[DFT-HSE06] BN (boron nitride) in #216, nickel-on-boron substitution (Ni_{B}), charge +1, spin 1, about Cs symmetry, nucleus: B with 4 N at 1.55 to 1.57 Å, 2.58 Å from the atom with the most spin (remark: in a test radical the isotropic part was over 25% off the all-electron value): isotropic ¹¹B hyperfine coupling constant = -3.10 MHz, ¹¹B anisotropic hyperfine constant b (A∥ = a + 2b) = 1.14 MHz